| Crystal | Functional | Remark | Result | observed |
|---|---|---|---|---|
| HoAuSn(110) with a Cu15Si4(110) overlayer | r2SCAN+rVV10 with HSE06 band edges | this method failed a lab check: a barrier's change between two metals on one substrate; 4f levels left out | n-type SBH 0.17 eV; p-type SBH -0.13 eV | - |
| Ni2Si on top of Si(110), with Al segregated at the interface | r2SCAN with HSE06 band edges | this method failed its lab check | n-type SBH 0.41 eV; p-type SBH 0.70 eV | - |
| CoSi2 on Si(111), with segregated Pt | r2SCAN with HSE06 band edges | this method failed its lab check | n-type SBH 0.53 eV; p-type SBH 0.59 eV | - |
| Fm-3m ScAs(100) on Pnma Sb2S3(100) | r2SCAN+rVV10 with HSE06 band edges | this method failed a lab check: a barrier's change between two metals on one substrate | n-type SBH 0.42 eV; p-type SBH 1.37 eV | - |
| La2O2Te(101) with a Co2MnAl(111) overlayer | r2SCAN+rVV10 with HSE06 band edges | this method failed a lab check: a barrier's change between two metals on one substrate | n-type SBH 1.27 eV; p-type SBH 1.34 eV | - |
| VS4(11-1) with a PtSi(101) overlayer | r2SCAN+rVV10 with HSE06 band edges | this method failed a lab check: a barrier's change between two metals on one substrate | n-type SBH 0.65 eV; p-type SBH 0.91 eV | - |
| Al on top of ZnO(000-1) | r2SCAN with HSE06 band edges | this method failed its lab check | n-type SBH -0.40 eV; p-type SBH 2.90 eV | Al on ZnO: Schottky barrier for electrons 0 eV (single crystal, nonpolar face, vacuum-cleaved) |
| Ta2O5(110) with a Cu(001) overlayer | r2SCAN+rVV10 with HSE06 band edges | - | n-type SBH 1.74 eV | - |
| graphite/ML GaSe | r2SCAN+rVV10 with HSE06 band edges | this method failed a lab check: a barrier's change between two contacts, against spectra | n-type SBH 1.21 eV; p-type SBH 1.777 eV | - |
| ZnSnAs2(100) with a Ba3SnO(100) overlayer | r2SCAN+rVV10 with HSE06 band edges | this method failed a lab check: a barrier's change between two metals on one substrate | n-type SBH 0.55 eV; p-type SBH 0.10 eV | - |
| Fm-3m AcH2(111) on I-42d SiO2(110) | r2SCAN+rVV10 with HSE06 band edges | this method failed a lab check: a barrier's change between two metals on one substrate | n-type SBH 2.29 eV; p-type SBH 5.54 eV | - |
| ZrNi2Si2 on top of Si(111) | r2SCAN with HSE06 band edges | this method failed its lab check | n-type SBH 0.49 eV; p-type SBH 0.63 eV | - |
| Ni(001) on Ta2O5(111) (B-type pentoxide structure) | r2SCAN+rVV10 with HSE06 band edges | - | n-type SBH 1.07 eV | - |
| LaPt5 on AlP(001) | r2SCAN with HSE06 band edges | this method failed its lab check | n-type SBH 0.84 eV; p-type SBH 1.42 eV | - |
| ErAu2 on top of Ge(001) | r2SCAN with HSE06 band edges | this method failed its lab check; 4f levels left out | n-type SBH 0.44 eV; p-type SBH 0.21 eV | - |
| HfN(100)/ML MoTe2 | r2SCAN+rVV10 with HSE06 band edges | this method failed a lab check: a barrier's change between two contacts, against spectra | n-type SBH 0.515 eV; p-type SBH 0.861 eV | - |